With LAK ΔSCF on r²SCAN geometries, we obtain for an O atom (neighbours In at 2.05 Å (which has 5 O), In at 2.10 Å (5 O), In at 2.11 Å (6 O)) in amorphous 4:2:3 indium-gallium-zinc oxide (pristine, quenched model 2) (remark: not checked against measurements; a learned potential made the glass) a ΔE_B(O 1s) with respect to the pristine-film O average of -0.36 eV.